Q: What does DFT-r2SCAN give for CuNiCa (Imma, #74)?
A: The highest phonon energy is 31 meV.

Task: estimate the DFT-r2SCAN result for CaSb2 (P21/m).
Answer: highest phonon energy 25 meV

Task: estimate the PBEsol on HSE06 bands result for n-type carriers in Al7BN8 (Cm, #8).
Answer: highest phonon energy 119 meV

Q: What does DFT-r2SCAN give for TiP2 (Pnma, #62)?
A: The highest phonon energy is 53 meV.

Task: estimate the DFT-r2SCAN result for Zr4BN3 (Pm-3m, #221).
Answer: highest phonon energy 82 meV

Q: What does DFT-r2SCAN give for PbCdYb (P-62m, #189)?
A: The highest phonon energy is 17 meV.

Task: estimate the PBEsol on HSE06 bands result for hole transport in TeO3 (R-3c, #167) (remark: At their thermal speed the carriers would travel less than 0.5 nm between collisions, so transport in bands, which the calculation assumes, doesn't hold).
Answer: highest phonon energy 111 meV

Q: What does DFT-r2SCAN give for AlLa (Cmcm, #63)?
A: The highest phonon energy is 40 meV.